Calculated properties

[DFT-r2SCAN] Cu₄Au (space group C2/m): unscreened Drude plasma energy = 7.89 eV, smallest principal value of unscreened ħω_p = 7.21 eV, plasmonic quality factor −ε1/ε2 at 633 nm = 1.1, solar absorptance at zero transmittance = 21 %, visible light transmittance of a 10 nm film = 39 %, width of the hyperbolic frequency range = 0.00 eV
[DFT-r2SCAN] Sr₂Pt₂Ga (space group C2/c): unscreened Drude plasma energy = 2.22 eV, smallest principal value of unscreened ħω_p = 1.71 eV, lowest plasmon frequency = 11.53 eV, plasmonic quality factor −ε1/ε2 at 633 nm = 0.08, solar absorptance at zero transmittance = 45 %, visible light transmittance of a 10 nm film = 31 %
[r2SCAN+rVV10] CaRh₄Bi₁₂ (space group Im3̄): unscreened Drude plasma energy = 2.32 eV, lowest plasmon frequency = 14.56 eV, plasmonic quality factor −ε1/ε2 at 633 nm = 0.03, solar absorptance at zero transmittance = 39 %, visible light transmittance of a 10 nm film = 15 %, average interband ε₂ between 800 and 2500 nm = 40
[DFT-r2SCAN] Zr₅Nb (space group Cmmm): unscreened Drude plasma energy = 4.61 eV, smallest principal value of unscreened ħω_p = 4.03 eV, lowest plasmon frequency = 16.63 eV, plasmonic quality factor −ε1/ε2 at 633 nm = 0.24, solar absorptance at zero transmittance = 36 %, visible light transmittance of a 10 nm film = 26 %
[DFT-r2SCAN] AgZn6Ga12 (space group R-3): unscreened Drude plasma energy = 5.57 eV, smallest principal value of unscreened ħω_p = 5.45 eV, lowest plasmon frequency = 13.43 eV, plasmonic quality factor −ε1/ε2 at 633 nm = 1.1, solar absorptance at zero transmittance = 18 %, visible light transmittance of a 10 nm film = 11 %
[DFT-r2SCAN] HfTi₃N₂ (space group Amm2): unscreened Drude plasma energy = 3.79 eV, smallest principal value of unscreened ħω_p = 2.84 eV, lowest plasmon frequency = 14.40 eV, solar absorptance at zero transmittance = 48 %, visible light transmittance of a 10 nm film = 25 %, width of the hyperbolic frequency range = 0.00 eV
[DFT-r2SCAN] CaLa₅Ir₄ (space group C2/m): unscreened Drude plasma energy = 2.68 eV, smallest principal value of unscreened ħω_p = 2.31 eV, lowest plasmon frequency = 11.26 eV, solar absorptance at zero transmittance = 48 %, visible light transmittance of a 10 nm film = 25 %, width of the hyperbolic frequency range = 0.00 eV
[DFT-r2SCAN] BaRhGe (space group P2₁/c): unscreened Drude plasma energy = 1.72 eV, smallest principal value of unscreened ħω_p = 1.11 eV, lowest plasmon frequency = 10.66 eV, solar absorptance at zero transmittance = 54 %, visible light transmittance of a 10 nm film = 40 %, width of the hyperbolic frequency range = 0.00 eV
[DFT-r2SCAN] Heusler Ru2MnGa (space group Fm-3m): unscreened Drude plasma energy = 2.97 eV, lowest plasmon frequency = 7.60 eV, solar absorptance at zero transmittance = 40 %, visible light transmittance of a 10 nm film = 14 %, average interband ε₂ between 800 and 2500 nm = 46
[DFT-r2SCAN] Sr₂Pt₂In₃Sn (space group Cm): unscreened Drude plasma energy = 4.06 eV, smallest principal value of unscreened ħω_p = 3.62 eV, lowest plasmon frequency = 11.81 eV, plasmonic quality factor −ε1/ε2 at 633 nm = 0.03, solar absorptance at zero transmittance = 43 %, visible light transmittance of a 10 nm film = 30 %
[DFT-r2SCAN] TiPt7Si2 (space group I4/mmm): unscreened Drude plasma energy = 4.16 eV, smallest principal value of unscreened ħω_p = 3.45 eV, lowest plasmon frequency = 18.01 eV, solar absorptance at zero transmittance = 41 %, visible light transmittance of a 10 nm film = 14 %, width of the hyperbolic frequency range = 0.00 eV
[DFT-r2SCAN] La2PtIn8 (space group P4/mmm): unscreened Drude plasma energy = 4.49 eV, smallest principal value of unscreened ħω_p = 3.20 eV, lowest plasmon frequency = 11.84 eV, plasmonic quality factor −ε1/ε2 at 633 nm = 0.41, solar absorptance at zero transmittance = 32 %, visible light transmittance of a 10 nm film = 19 %
[DFT-r2SCAN] Zr₂Co₂Ga (space group Immm): unscreened Drude plasma energy = 3.85 eV, smallest principal value of unscreened ħω_p = 2.96 eV, lowest plasmon frequency = 15.74 eV, plasmonic quality factor −ε1/ε2 at 633 nm = 0.01, solar absorptance at zero transmittance = 42 %, visible light transmittance of a 10 nm film = 23 %
[DFT-r2SCAN] YNiSiN (space group P4/nmm): unscreened Drude plasma energy = 3.63 eV, smallest principal value of unscreened ħω_p = 2.97 eV, lowest plasmon frequency = 16.92 eV, solar absorptance at zero transmittance = 59 %, visible light transmittance of a 10 nm film = 56 %, width of the hyperbolic frequency range = 0.00 eV
[DFT-r2SCAN] ScAuGa₂ (space group Cmcm): unscreened Drude plasma energy = 4.08 eV, smallest principal value of unscreened ħω_p = 3.73 eV, lowest plasmon frequency = 14.00 eV, solar absorptance at zero transmittance = 43 %, visible light transmittance of a 10 nm film = 18 %, width of the hyperbolic frequency range = 0.00 eV
[DFT-r2SCAN] Sc3Rh (space group Immm): unscreened Drude plasma energy = 4.03 eV, smallest principal value of unscreened ħω_p = 3.61 eV, lowest plasmon frequency = 13.11 eV, plasmonic quality factor −ε1/ε2 at 633 nm = 0.07, solar absorptance at zero transmittance = 45 %, visible light transmittance of a 10 nm film = 32 %